First-principles data

rhombohedral Tl$_3$TeO$_3$F$_3$ in R3m, No. 160 by DFT-r2SCAN -> electron effective mass in the ab plane 1.3 m₀, conduction-band effective mass along c 0.49 m₀